compound, case, functional, remark, result
a-Ga-Zn-O (cation ratio Ga:Zn = 1:2), "Zn atom (bonded to 4 O; 3.86 Å from the defect) at an O vacancy holding one H (charge -1; as H on metal; the missing O was bonded to 2 Ga and 1 Zn; nearest metals Zn at 1.8 Å, Ga at 1.9 Å, Ga at 2.1 Å, Zn at 2.7 Å and Ga at 3.4 Å)", HSE06 on r2SCAN geometries, "such values missed their lab check; a learned potential made the glass; metals trap two of the electrons, and in HSE06 such forms are almost never as stable as charge +1", electric quadrupole interaction constant C_Q(⁶⁷Zn) 18.5 MHz
a-In-Zn-O (cation ratio In:Zn = 1:2), "Zn atom (bonded to 5 O; to 4 O without the defect; 3.92 Å from the defect) at an O vacancy (charge 0; the missing O was bonded to 1 In and 3 Zn; nearest metals Zn at 1.7 Å, Zn at 1.8 Å, In at 2.2 Å, Zn at 2.7 Å and In at 3.0 Å)", HSE06 on r2SCAN geometries, such values missed their lab check; a learned potential made the glass; it may ionize in a larger cell; includes a lasting rearrangement of the glass, electric quadrupole interaction constant C_Q(⁶⁷Zn) 18.6 MHz
a-In-Zn-O (cation ratio In:Zn = 1:3), "Zn atom (bonded to 4 O at 1.94 to 2.05 Å), defect-free, melt-quenched sample 7", r2SCAN with semicore states, "such values missed their lab check; a learned potential made the glass; the sign means little, as η is near 1", electric quadrupole interaction constant C_Q(⁶⁷Zn) -16.6 MHz
a-InGaZnO (In:Ga:Zn = 5:1:6), "Zn atom (bonded to 3 O at 1.82 to 2.06 Å), defect-free, melt-quenched sample 5", r2SCAN with semicore states, "such values missed their lab check; a learned potential made the glass; the sign means little, as η is near 1", electric quadrupole interaction constant C_Q(⁶⁷Zn) 54.0 MHz
amorphous Ga-Zn oxide (Ga:Zn = 1:5), "Zn atom (bonded to 4 O; 3.93 Å from the defect) (the higher in coupling of 2 such) at an O vacancy holding one H (charge +1; as H on metal; the missing O was bonded to 1 Ga and 3 Zn; nearest metals Zn at 1.7 Å, Zn at 2.1 Å, Zn at 2.2 Å, Ga at 3.0 Å and Zn at 3.4 Å)", r2SCAN, such values missed their lab check; a learned potential made the glass, electric quadrupole interaction constant C_Q(⁶⁷Zn) 18.8 MHz; asymmetry parameter of the nuclear quadrupole interaction 0.76
a-InGaZnO (In:Ga:Zn = 2:1:3), "Zn atom (bonded to 4 O; 2.08 Å from the defect) at an O vacancy (charge 0; the missing O was bonded to 1 Ga and 2 Zn; nearest metals Ga at 1.4 Å, Zn at 1.5 Å, Zn at 2.1 Å, Zn at 3.1 Å and In at 3.5 Å)", LAK on r2SCAN geometries, such values missed their lab check; a learned potential made the glass, electric quadrupole interaction constant C_Q(⁶⁷Zn) 15.1 MHz
a-In-Zn-O (cation ratio In:Zn = 2:1), "Zn atom (bonded to 5 O at 1.95 to 2.36 Å), defect-free, melt-quenched sample 5", LAK on r2SCAN geometries, such values missed their lab check; a learned potential made the glass, electric quadrupole interaction constant C_Q(⁶⁷Zn) -16.2 MHz
a-InGaZnO (In:Ga:Zn = 1:1:2), "Zn atom (bonded to 4 O; 3.84 Å from the defect) at an O vacancy holding one H (charge -1; as H on metal; the missing O was bonded to 1 In, 1 Ga and 2 Zn; nearest metals In at 2.0 Å, Zn at 2.0 Å, Zn at 2.1 Å, Ga at 2.2 Å and Zn at 3.4 Å)", r2SCAN, "such values missed their lab check; a learned potential made the glass; metals trap two of the electrons, and in HSE06 such forms are almost never as stable as charge +1", electric quadrupole interaction constant C_Q(⁶⁷Zn) 24.7 MHz; asymmetry parameter of the nuclear quadrupole interaction 0.58
amorphous In-Ga-Zn oxide (In:Ga:Zn = 1:3:6), "Zn atom (bonded to 4 O; 3.52 Å from the defect) at interstitial H (charge +1; as a hydroxyl; nearest metals Zn at 2.2 Å, Zn at 2.4 Å, Ga at 2.4 Å, In at 2.7 Å and Zn at 2.8 Å)", LAK on r2SCAN geometries, such values missed their lab check; a learned potential made the glass, electric quadrupole interaction constant C_Q(⁶⁷Zn) -30.6 MHz
amorphous Ga-Zn oxide (Ga:Zn = 2:1), "Zn atom (neighbours O at 1.93, 1.94, 1.99 and 2.05 Å; nearest metal Zn at 2.68 Å; 2.5 Å from the defect) at interstitial H (charge +1; as a hydroxyl; nearest metals Ga at 2.4 Å, Zn at 2.5 Å, Ga at 2.6 Å, Ga at 3.0 Å and Ga at 3.1 Å)", r2SCAN, "such values missed their lab check; a learned potential made the glass; the sign means little, as η is near 1", electric quadrupole interaction constant C_Q(⁶⁷Zn) -18.0 MHz; asymmetry parameter of the nuclear quadrupole interaction 0.90
a-In-Zn-O (cation ratio In:Zn = 1:5), "Zn atom (bonded to 4 O; 3.77 Å from the defect) at interstitial H (charge -1; as H on metal; nearest metals Zn at 1.6 Å, Zn at 1.6 Å, Zn at 2.6 Å, Zn at 2.7 Å and Zn at 2.9 Å)", LAK on r2SCAN geometries, such values missed their lab check; a learned potential made the glass; the structure isn't a minimum in HSE06; usually not the lowest form at this charge; includes a lasting rearrangement of the glass, electric quadrupole interaction constant C_Q(⁶⁷Zn) 35.2 MHz
amorphous In-Ga-Zn oxide (In:Ga:Zn = 2:3:1), "Zn atom (bonded to 4 O; 3.71 Å from the defect) at an O vacancy (charge +2; the missing O was bonded to 2 Ga and 1 Zn; nearest metals Ga at 1.7 Å, Ga at 2.3 Å, Zn at 2.5 Å, Ga at 3.4 Å and Zn at 3.7 Å)", LAK on r2SCAN geometries, such values missed their lab check; a learned potential made the glass; includes a lasting rearrangement of the glass, electric quadrupole interaction constant C_Q(⁶⁷Zn) 33.6 MHz